Calculated properties

HSE06 at r2SCAN's lattice predicts that P$_\text{Ge}$-B$_\text{Ge}$ in zinc-blende SiGe (an ordered alloy, charge 0, Cs symmetry, local vibrational mode: the 3rd highest of 10) has a harmonic frequency calculated in the 64-atom host supercell with one k-point of 572 cm^-1.

GGA-PBEsol gives the band of the Si-O stretch of OH bonded to Si (mixed with the motion of the slab's own bonds; 3 modes per cell) at the reacting site before the step O-HfBr3* + H2O → O-HfBr2(OH)* + HBr (earlier: HfBr4 binds at O-H and loses Br as HBr) on α-cristobalite SiO2(101) with 4.9 single silanols per nm² (1.6 nm² cell) (remark: such values missed their lab check in r2SCAN+rVV10) an intensity-weighted average harmonic wavenumber of 957 cm^-1.